Q: What does r2SCAN + SOC give for GeSeS (P21/c)?
A: The equilibrium electron-hole pair density of the undoped crystal at 900 K is 1.2e+15 cm^-3.

Task: estimate the r2SCAN + SOC result for 6-manganese tetraphosphide (P-1) (remark: The undoped crystal's own electrons and holes change the coefficient by 10 μV/K or more up to 10¹⁸ per cm³ at 600 K and up to 10¹⁹ at 900 K, and the second set's often at heavier doping and lower temperature too. Those values hang on the gap, and on giving electrons and holes the same relaxation time. r2SCAN usually makes a gap too narrow).
Answer: equilibrium electron-hole pair density of the undoped crystal at 300 K 1.8e+14 cm^-3

Task: estimate the r2SCAN + SOC result for LaAgTiO₄ (P4/nmm).
Answer: equilibrium electron-hole pair density of the undoped crystal at 900 K 1.9e+15 cm^-3

Q: What does HSE06 + SOC give for NaCd₄P₃ (R-3m)?
A: The equilibrium electron-hole pair density of the undoped crystal at 300 K is 9e+12 cm^-3.

Q: What does HSE06 + SOC give for TlScS₂ (P6₃/mmc)?
A: The equilibrium electron-hole pair density of the undoped crystal at 600 K is 3.7e+14 cm^-3.

Q: What does HSE06 + SOC give for In2Se3 (P-3m1)?
A: The equilibrium electron-hole pair density of the undoped crystal at 300 K is 5e+14 cm^-3.

Q: What does r2SCAN + SOC give for SrLaAuS₃ (Cmcm)?
A: The equilibrium electron-hole pair density of the undoped crystal at 900 K is 7.1e+14 cm^-3.

Q: What does r2SCAN + SOC give for indium monosulfide (R3m)?
A: The equilibrium electron-hole pair density of the undoped crystal at 600 K is 1.2e+14 cm^-3.

Task: estimate the HSE06 + SOC result for Sr2Cu2ZnO2Se2 (I4/mmm).
Answer: equilibrium electron-hole pair density of the undoped crystal at 900 K 3.6e+14 cm^-3

Task: estimate the HSE06 + SOC result for NaCuZrS₃ (Cmcm).
Answer: equilibrium electron-hole pair density of the undoped crystal at 600 K 1.7e+14 cm^-3

Q: What does r2SCAN + SOC give for Y₃CuGeSe₇ (P6₃)?
A: The equilibrium electron-hole pair density of the undoped crystal at 600 K is 9.1e+13 cm^-3.

Q: What does HSE06 + SOC give for Sr2Zn2As3 (C2/m)?
A: The equilibrium electron-hole pair density of the undoped crystal at 300 K is 5.6e+13 cm^-3.